With r²SCAN+U+rVV10, we obtain for RbMo3Cl7 [C2/c] a shear modulus of 7 GPa and a Young's modulus of 17 GPa. With PBE0, we obtain for PbPdF4 [I4/mcm] a calculated band gap of 3.94 eV.